## tantalum niobium oxide TaNbO5 (space group Pm), neutral O vacancy (site 5 of 5), 28-site supercell
PBE results
remark: doubtful: the moment doesn't fit the electron count, so bands are partly filled on this k-mesh
net spin moment of the cell: 1.315 μB
largest spin moment on one atom: 0.569 μB

## magnesium lead oxide MgPbO2 (space group P4/nmm), neutral Pb vacancy, 32-site supercell
revPBE results
remark: doubtful: the moment doesn't fit the electron count, so bands are partly filled on this k-mesh
net spin moment of the cell: 1.03 μB
largest spin moment on one atom: 0.091 μB

## rubidium bromide RbBr (space group P4/mmm), Se at the Br position, 25% Se doping, +1% biaxial strain in the (001) plane
PBE results
net spin moment of the cell: 1 μB
largest spin moment on one atom: 0.713 μB

## scandium gallium aluminum nitride Sc3Ga2AlN6 (space group Cm), S at the N position (site 4 of 6), site fraction 1/18
r2SCAN results
net spin moment of the cell: 0.926 μB
largest spin moment on one atom: 0.098 μB

## Ga2CS (space group P3m1), neutral Ga vacancy (4-fold site), +2% biaxial strain in the (0001) plane of the ordered structure, 36-atom supercell
rSCAN results
remark: doubtful: the moment doesn't fit the electron count, so bands are partly filled on this k-mesh
net spin moment of the cell: 2 μB
largest spin moment on one atom: 0.352 μB

## ordered In0.5GaAl0.5O3 (space group R3), Pb at the In position, site fraction 1/4
LDA results
net spin moment of the cell: 0.926 μB
largest spin moment on one atom: 0.204 μB

## Ag2NaSbS4 (space group I-42m), neutral antisite Na on the Sb sublattice, 32-site supercell
PBE results
remark: doubtful
net spin moment of the cell: 4 μB
largest spin moment on one atom: 0.310 μB

## molybdenum sulfide MoS2, neutral antisite Mo on the S sublattice in a sheet, 36-site supercell
PBEsol results
net spin moment of the cell: 2 μB
largest spin moment on one atom: 1.723 μB

## K6Cl5Br (space group C2/m), S at the Cl position (site 1 of 3), doped with 10% sulfur
PBE results
net spin moment of the cell: 1 μB
largest spin moment on one atom: 0.759 μB

## Al5P3Sb2 (space group R3m), neutral Al-on-Sb antisite (site 2 of 2), 40-atom cell
LDA results
remark: doubtful
net spin moment of the cell: 0.000 μB

## ordered Si1.5Ge1.5N4 (space group R3), neutral Ge vacancy, 28-site supercell
PBEsol results
net spin moment of the cell: 4 μB
largest spin moment on one atom: 0.478 μB

## InOBr (space group Pmmn), Cd at the In position, site fraction 1/8
PBE+D3 results
remark: doubtful: the moment doesn't fit the electron count, so bands are partly filled on this k-mesh
net spin moment of the cell: 0.563 μB
largest spin moment on one atom: 0.065 μB

## YGaAl4N6 (space group Cm), neutral N vacancy (site 1 of 6), 36-atom cell
r2SCAN results
net spin moment of the cell: 1 μB
largest spin moment on one atom: 0.168 μB

## ordered SnGe0.5Si1.5N4 (space group C2), Al at the Si position (site 1 of 2), site fraction 1/6
PBE results
net spin moment of the cell: 0.999 μB
largest spin moment on one atom: 0.150 μB

## zinc-blende AlAs (space group F-43m), neutral Al vacancy, 54-atom cell
PBE results
remark: doubtful: the moment doesn't fit the electron count, so bands are partly filled on this k-mesh
net spin moment of the cell: 1.248 μB
largest spin moment on one atom: 0.114 μB

## SnSiC2 (space group P3m1), P substituting for Si (site 1 of 3), 1 in 9
PBEsol results
remark: doubtful: the moment doesn't fit the electron count, so bands are partly filled on this k-mesh
net spin moment of the cell: 0.607 μB
largest spin moment on one atom: 0.033 μB

## ordered Hf0.25Ti0.5Zr0.25S2 (space group P2/m), neutral S vacancy (next to 2 Hf and 1 Ti), 24-site supercell
PBE+D3(BJ) results
remark: doubtful: the moment doesn't fit the electron count, so bands are partly filled on this k-mesh
net spin moment of the cell: 1.102 μB
largest spin moment on one atom: 0.308 μB

## calcium magnesium iodide CaMg2I6, neutral I vacancy (next to 3 Mg) in a sheet, 27-site supercell
PBE results
remark: doubtful: a missing or small moment may come from starting with too little spin, or none
net spin moment of the cell: 0.000 μB
largest spin moment on one atom: 0.000 μB

## orthorhombic MgSiN2, neutral N vacancy (site 1 of 2), 32-site supercell
r2SCAN results
net spin moment of the cell: 1 μB
largest spin moment on one atom: 0.071 μB

## ordered Mg0.6Zn0.4O (space group C2/m), Au at the Zn position, site fraction 1/6
WC results
net spin moment of the cell: 1 μB
largest spin moment on one atom: 0.446 μB

## rutile SnO2, neutral Sn vacancy, 24-site supercell
r2SCAN+rVV10 results
net spin moment of the cell: 4 μB
largest spin moment on one atom: 0.593 μB

## indium chloride InCl (space group Cmcm), neutral interstitial H, 24-site supercell
r2SCAN results
net spin moment of the cell: 1 μB
largest spin moment on one atom: 0.153 μB

## NbS2Cl2 (space group C2/m), neutral interstitial Li, 30-site supercell
LDA results
remark: doubtful
net spin moment of the cell: 0.000 μB
largest spin moment on one atom: 0.000 μB

## ordered Ga0.6Al0.4P0.8As0.2 (space group Imm2), neutral Ga vacancy (next to 1 As and 3 P), 30-site supercell
HSE06 results
remark: doubtful
net spin moment of the cell: 0.000 μB
largest spin moment on one atom: 0.001 μB